DFT results

r2SCAN on r2SCAN+rVV10 geometries predicts that an unsupported 4-cation-layer slab model of the rutile (P42/mnm) TiO2 (110) surface ((2×1) surface cell of 38 Å², 2 HF adsorbed per side) (remark: not checked against measurements; these methods wrongly put other TiO2 phases below rutile) has an energy relative to bulk rutile (P42/mnm) and isolated HF at 0 K of -141.9 meV per cation.